- gallium vanadium oxide GaVO₄ (C2/m): M05-2X computed band gap E_g 7.1 eV
- copper nickel boride CuNi₅B₆ (Cm): DFT-PBEsol computed band gap E_g 0.0 eV
- pyrargyrite Ag₃SbS₃: DFT-PBEsol computed band gap E_g 0.4 eV [measured: optical gap 1.93 eV (pyrargite, single crystal, 300 K, absorption edge)]
- SnGe₂Si₂C (P1): DFT (r2SCAN) computed band gap E_g 0.0 eV
- Ag₂In₂GeO₆ (C2/m): B3LYP computed band gap E_g 2.2 eV
- Ta-Mo compound TaMo₃ (Immm), sheared by +1.5% between the [010] and [001] axes: MVS computed band gap E_g 0.0 eV
- ordered Ga₀.₅Al₀.₅N (P4/nmm): DFT-PBEsol computed band gap E_g 2.0 eV
- stannite Cu₂HgSiTe₄ (I4̄2m): B3LYP computed band gap E_g 1.1 eV
- Hf2NiAl (Pmm2): hybrid DFT (HSE06) computed band gap E_g 0.0 eV
- B₃P₂Bi (P3m1): DFT (r2SCAN) computed band gap E_g 0.0 eV
- orthorhombic tridymite (SiO₂) (C222₁): r2SCAN-L computed band gap E_g 5.9 eV [measured: SiO2 (α-quartz, P3121): band gap 8.9 eV]
- manganese vanadium sulfide MnV₂S₄ (P1̄), same cell size and shape as MnCr₂S₄: DFT-PBEsol computed band gap E_g 0.0 eV